Simulation summary

- triclinic SrCaMgIrO6 (P1, no. 1): r2SCAN highest magnetic moment on any atom 1.11 Bohr magnetons, magnetic polarization J 0.00 T, E(lowest non-FM order) − E(FM) -70 meV per magnetic atom
- Na3BiOsVO8 (P1): r2SCAN magnetic moment per atom 0.00 μ_B/atom
- orthorhombic EuIrAl2 (Cmcm, no. 63): PBEsol f → unoccupied band transition energy within Hubbard-I 0.3 eV
- monoclinic BaSi3P2Se4 (P21, no. 4): r2SCAN+rVV10 formation energy per atom -0.77 eV atom⁻¹